DFT results

1. V₅Cr₄ (110) (I4/mmm, No. 139), 6.1 Å thick film: LDA (remark: doubtful: it includes the strain energy of another functional's geometry) surface energy 3.34 J/m²
2. Mg₂FeGa₃ (101̄0) (P6₃/mmc, No. 194), 13.5 Å thick film: LDA (remark: doubtful: it includes the strain energy of another functional's geometry) surface energy 0.99 J/m²
3. Ag2Cu (Fmmm), (110) surface, 7.6 Å film: EAM (force field) surface energy 1.15 J/m²
4. LaCoBN (100) (P4/nmm, No. 129), 9.2 Å thick film: PBEsol surface energy 2.00 J/m²
5. FeCu₂Al₄ (112̄0) (R3̄m, No. 166), 10.2 Å thick film: PBEsol surface energy 1.55 J/m²
6. Cd2ZnSe3 (Imm2), (010) surface, 6.3 Å film: r2SCAN+D3(BJ)-ATM surface energy 0.51 J/m²
7. KAgSe (100) (P4/nmm, No. 129), 17.8 Å thick film: PBEsol surface energy 0.37 J/m²
8. Ta4CoAl (P4/mcc), (101) surface, 7.8 Å film: mBEEF (remark: doubtful: it includes the strain energy of another functional's geometry) surface energy 2.63 J/m²